- hexagonal Mo₂Si (space group P6₂22): DFT (r2SCAN) ΔH_f -0.33 eV per atom
- monoclinic InGa₂N₃ (space group Cc): r2SCAN+rVV10 ΔH_f -0.50 eV per atom
- orthorhombic Ag₂B₄O₇ (space group Fdd2): hybrid DFT (HSE06) ΔH_f -1.95 eV per atom
- orthorhombic Cs₂PbSi (space group Ibca): hybrid DFT (HSE06) ΔH_f -0.11 eV per atom
- hexagonal AgCd₃ (space group P6₃/mmc): DFT (r2SCAN) ΔH_f -0.05 eV per atom
- Ba(N3)F (space group P4/nmm): hybrid DFT (HSE06) ΔH_f -1.26 eV per atom
- tetragonal HfZrAl₆ (space group I4mm): DFT (PBEsol) ΔH_f -0.46 eV per atom
- tetragonal BeSi₂B₂ (space group I4̄2d): DFT (r2SCAN) ΔH_f 0.00 eV per atom